{"formula": "Pd3Cu5", "sg": "Cmmm", "xc": "HSE", "remark": "doubtful: it includes the strain energy of another functional's geometry", "enthalpy of formation [eV per atom]": -0.18}
{"formula": "RbZnP", "sg": "P-6m2", "xc": "HSE", "enthalpy of formation [eV per atom]": -0.48}
{"formula": "ordered Al2Se2.5S0.5", "sg": "Cm", "xc": "rVV10", "enthalpy of formation [eV per atom]": -0.87}
{"formula": "TiNiSi", "sg": "P-62m", "xc": "GGA-PBEsol", "enthalpy of formation [eV per atom]": -0.88}
{"formula": "PbCd3S4", "sg": "Cm", "xc": "HSE", "enthalpy of formation [eV per atom]": -0.65}
{"formula": "SnGeTe2", "sg": "Cm", "xc": "HSE", "remark": "doubtful: it includes the strain energy of another functional's geometry", "enthalpy of formation [eV per atom]": -0.14}
{"formula": "TiSn2TaS8", "sg": "P2/m", "xc": "rVV10", "enthalpy of formation [eV per atom]": -0.86}
{"formula": "CaZn2Si2", "sg": "I4/mmm", "xc": "HSE", "remark": "doubtful: it includes the strain energy of another functional's geometry", "enthalpy of formation [eV per atom]": -0.28}
{"formula": "TaMo", "sg": "Pmmm", "xc": "HSE", "remark": "doubtful: it includes the strain energy of another functional's geometry", "enthalpy of formation [eV per atom]": -0.19}
{"formula": "YbCuSb2", "sg": "P4/nmm", "xc": "r²SCAN", "enthalpy of formation [eV per atom]": -0.62}
{"formula": "Ba2SrS3", "sg": "Immm", "xc": "r²SCAN+D4", "remark": "doubtful: it includes the strain energy of another functional's geometry", "enthalpy of formation [eV per atom]": -2.47}
{"formula": "Hf3CoGa3", "sg": "C2/m", "xc": "BEEF-vdW", "remark": "doubtful: it includes the strain energy of another functional's geometry", "enthalpy of formation [eV per atom]": -0.45}
{"formula": "ordered ScHf0.5Zr2.5N4", "sg": "I4/mmm", "xc": "GGA-PBEsol", "enthalpy of formation [eV per atom]": -2.04}
{"formula": "ordered Na0.5Li1.5MnBr2Cl2", "sg": "Pm", "xc": "MACE-MPA-0 (machine-learned potential)", "enthalpy of formation [eV per atom]": -1.50}
{"formula": "ZrPd2Zn2", "sg": "P4/mbm", "xc": "r²SCAN", "enthalpy of formation [eV per atom]": -0.52}
{"formula": "ZrMo2Ga4", "sg": "I4/mmm", "xc": "vdW-DF-cx", "remark": "doubtful: it includes the strain energy of another functional's geometry", "enthalpy of formation [eV per atom]": -0.29}